With DFT-HSE06, we obtain for Ga_Hf defect near the interface between amorphous HfO2 and the amorphous InGa3Zn2O8 beneath it (0.5 Å into the amorphous HfO2 from interface 1, at a site bonded to 6 O) (remark: one site in one model; not converged with the cell's size; this method missed its lab check) an ε_vert(0→-1) − E_VBM(a-InGa3Zn2O8) of 2.79 eV, an ionic relaxation energy in charge state -1 after a vertical transition from charge state 0 of 1.57 eV and an offset ΔQ of the potential energy minima in the configuration coordinate diagram, 0/-1 of 6.1 amu^½ Å.